Relaxed structures from a DFT study of Ruddlesden-Popper Sr4Hf3O10; (001) film at +2% biaxial strain

They can include metastable forms, forms that only their symmetry keeps from distorting, and reference structures, such as a clean host or a free molecule. Many lattices were held, and may come from another functional. Learned potentials proposed many of the starting structures, and made any amorphous part.

A crystal, started in the Ruddlesden–Popper n = 3 structure (Sr4Hf3O10), loosely relaxed in PBEsol while clamped as a (001) film:
{"group": "P2_1", "cell": {"a": 5.884, "b": 5.884, "c": 14.5, "beta": 101.64}, "sites": [["Hf", "2a", 0.1137, 0.4985, 0.7148], ["Hf", "2a", 0.2524, 0.5008, 0], ["Hf", "2a", 0.3894, 0.5043, 0.2849], ["O", "2a", 0.0088, 0.5661, 0.5741], ["O", "2a", 0.0176, 0.7783, 0.9797], ["O", "2a", 0.1137, 0.2653, 0.2594], ["O", "2a", 0.1593, 0.764, 0.2972], ["O", "2a", 0.1714, 0.4272, 0.8586], ["O", "2a", 0.3357, 0.2386, 0.6923], ["O", "2a", 0.3447, 0.5756, 0.1414], ["O", "2a", 0.3827, 0.7369, 0.7314], ["O", "2a", 0.4281, 0.4378, 0.4261], ["O", "2a", 0.4825, 0.2227, 0.0227], ["Sr", "2a", 0.0242, 0.9862, 0.5901], ["Sr", "2a", 0.2031, 0.9961, 0.8598], ["Sr", "2a", 0.291, 0.0054, 0.1406], ["Sr", "2a", 0.4383, 0.0183, 0.4097]]}

A crystal, started in the Ruddlesden–Popper n = 3 structure (Sr4Hf3O10), loosely relaxed in PBEsol while clamped as a (001) film:
{"group": "Pc", "cell": {"a": 14.509, "b": 5.884, "c": 5.884, "beta": 101.62}, "sites": [["Hf", "2a", 0.0012, 0.2498, 0.4959], ["Hf", "2a", 0.2858, 0.2518, 0.6515], ["Hf", "2a", 0.7164, 0.248, 0.3591], ["O", "2a", 0.0229, 0.025, 0.7836], ["O", "2a", 0.1426, 0.3247, 0.5584], ["O", "2a", 0.2641, 0.0111, 0.3722], ["O", "2a", 0.3044, 0.4831, 0.921], ["O", "2a", 0.4265, 0.1813, 0.6894], ["O", "2a", 0.5755, 0.3183, 0.2649], ["O", "2a", 0.6982, 0.0249, 0.6235], ["O", "2a", 0.7387, 0.4781, 0.0958], ["O", "2a", 0.8598, 0.1748, 0.4443], ["O", "2a", 0.9796, 0.474, 0.2104], ["Sr", "2a", 0.1411, 0.2458, 0.0847], ["Sr", "2a", 0.4109, 0.2355, 0.2329], ["Sr", "2a", 0.5905, 0.2643, 0.8216], ["Sr", "2a", 0.8607, 0.2552, 0.9016]]}

A crystal, started in the Ruddlesden–Popper n = 3 structure (Sr4Hf3O10), relaxed in PBEsol while clamped as a (001) film:
{"group": "P2_1/c", "cell": {"a": 14.518, "b": 5.884, "c": 5.884, "beta": 101.32}, "sites": [["Hf", "2a", 0, 0, 0], ["Hf", "4e", 0.2843, 0.5022, 0.6395], ["O", "4e", 0.0218, 0.2242, 0.7344], ["O", "4e", 0.1411, 0.5753, 0.5846], ["O", "4e", 0.2624, 0.2286, 0.8556], ["O", "4e", 0.3026, 0.727, 0.9204], ["O", "4e", 0.4251, 0.0682, 0.1878], ["Sr", "4e", 0.1401, 0.0053, 0.5423], ["Sr", "4e", 0.4098, 0.0148, 0.7229]]}

A crystal, started in the Ruddlesden–Popper n = 3 structure (Sr4Hf3O10), relaxed in r2SCAN+rVV10 while clamped as a (001) film:
{"group": "P2_1/c", "cell": {"a": 14.559, "b": 5.884, "c": 5.884, "beta": 101.44}, "sites": [["Hf", "2a", 0, 0, 0], ["Hf", "4e", 0.284, 0.5021, 0.6392], ["O", "4e", 0.0207, 0.2255, 0.7354], ["O", "4e", 0.141, 0.5716, 0.5823], ["O", "4e", 0.2633, 0.2333, 0.8619], ["O", "4e", 0.3009, 0.7327, 0.9149], ["O", "4e", 0.425, 0.0638, 0.1973], ["Sr", "4e", 0.1401, 0.0041, 0.5472], ["Sr", "4e", 0.4095, 0.014, 0.7158]]}

A crystal, started in the Ruddlesden–Popper n = 3 structure (Sr4Hf3O10), relaxed in LDA while clamped as a (001) film:
{"group": "P2_1/c", "cell": {"a": 14.382, "b": 5.833, "c": 5.833, "beta": 101.29}, "sites": [["Hf", "2a", 0, 0, 0], ["Hf", "4e", 0.2843, 0.5022, 0.639], ["O", "4e", 0.0228, 0.2229, 0.7334], ["O", "4e", 0.1412, 0.5784, 0.5861], ["O", "4e", 0.2616, 0.227, 0.8532], ["O", "4e", 0.3032, 0.7254, 0.9218], ["O", "4e", 0.4253, 0.0702, 0.1852], ["Sr", "4e", 0.1402, 0.0059, 0.5399], ["Sr", "4e", 0.4098, 0.0142, 0.7241]]}
